DFT results

Within EAM (force field), PtPd2Cu9 [#139] (I4/mmm order with 56% unlike pairs) is found to have a total energy with respect to the P4/mmm-ordered phase of 6.003 meV/atom.